formula, symmetry, system, functional, result
Ca₃In₁₀Sb₂Te, "P4/mmm, no. 123", -, DFT (r2SCAN), formation energy -0.47 eV/atom
CaIn2P2, P63/mmc, -, DFT (r2SCAN), "hole mass in the lightest direction 0.09 mₑ; hole mass in the heaviest direction 0.78 mₑ; density-of-states mass of the holes 0.38 mₑ; holes' distance to the next band at their edge 0.99 eV; holes' least distance to the next band, among the states near their edge 0.89 eV; distance from the holes' edge to the other spin's 0.00 eV"
LaTh3C8, C2, -, r2SCAN+rVV10, "spin polarisation of the current, negative for the minority spin 0.0 %; root-mean-square Fermi velocity 6.53 10⁵ m/s; lowest plasma frequency of any direction 2.69 eV; resistivity times mean free path 15.1 10⁻¹⁶ Ω m²; resistivity times mean free path, along the best axis 11.3 10⁻¹⁶ Ω m²; resistivity times mean free path, along the worst axis 44.2 10⁻¹⁶ Ω m²"
MgPt₅As, "P4/mmm, no. 123", -, "phonons alone in r2SCAN, at 300 K", mean free path of electrons at 300 K in r2SCAN 13.5 nm
CsSe, "P6₃/m, no. 176", -, DFT (r2SCAN), net magnetic moment 0.00 μB/atom
Rh₂Cd₅, "Pbam, no. 55", -, DFT (r2SCAN), net magnetic moment 0.00 μB/atom
CsPbBiS₃, "P2₁/m, no. 11", -, r2SCAN+rVV10, net magnetic moment 0.00 μB/atom
As₃P, "R3m, no. 160", "wavelength: 633, thickness: 10", DFT (PBEsol), yellowness b* -5; chroma C* 6; share of sunlight that a flat surface absorbs 33 %; transmittance of daylight through a film 10 nm thick 10 %; width of the hyperbolic range of photon energy 0.00 eV; contrast of the reflectance between polarisations at 633 nm 11 points